Simulation summary

[PW6B95-D3(BJ)//ωB97X-D3(BJ)] reactant complex of the gas-phase abstraction Ir(MeCp)(cod) + H → Ir(cyclo[C(CH2)CHCHCHCH])(cod) + H2, doublet; cod: 1,5-cyclooctadiene (remark: not checked against measurements): H_rel (298 K, separated reactants as zero) = -0.9 kJ/mol
[ωB97M-V//ωB97X-D3(BJ)] exit-channel complex of the gas-phase MoO2F2 + AlCl3 → MoO2ClF + AlCl2F ligand exchange, spin-zero state (remark: not checked against measurements): H_rel (298 K, separated reactants as zero) = -128.3 kJ/mol